YSc3InN5 (Imm2), (010) face, 4.6 Å thin film / DFT-r2SCAN / ionization potential 3.81 eV
α-germanium(II) telluride (R3m), (11-20) face, 4.2 Å thin film / DFT-PBE / ionization potential 4.61 eV
ordered Sn0.5Ge0.5O2 (Pmn21), (100) face, 9.2 Å thin film / DFT-PBEsol / ionization potential 6.69 eV
corundum-type diindium trioxide (R-3c), (0001) face, 14.5 Å thin film / HSE06@PBE / ionization potential 7.54 eV; vs experiment: In2O3 (Ia-3): ionisation energy 8.15 eV
gallium monoselenide, point defect Ga_Se^{0} in a sheet, 32-atom supercell / DFT-r2SCAN (remark: doubtful) / ionization potential 5.07 eV
3R-MoSSe (R3m), sheet, 1 layer / PBE+D3(BJ) (remark: doubtful) / ionization potential 5.24 eV
vacancy-ordered double perovskite dicesium tin hexaiodide, (111) face, 13.3 Å thin film / PBEsol+D3 / ionization potential 5.55 eV; vs experiment: Cs2SnI6 (Fm-3m): ionisation energy 5.92 eV (approximate value, X-ray photoelectron spectroscopy)
In4Se2TeS, sheet / DFT-r2SCAN (remark: doubtful) / ionization potential 6.02 eV